At the r²SCAN + T-matrix and Boltzmann transport level, H_{P} in GaP (charge state +2, off-center H, free-carrier scattering neglected, defect concentration 1×10²⁰ cm⁻³) (remark: this method missed its lab check on dopants that give free carriers; rough, as an atom is too loosely held to be harmonic) shows a κ_lat at 300 K with the defects modeled as pure mass disorder of 91.2 W m-1 K-1.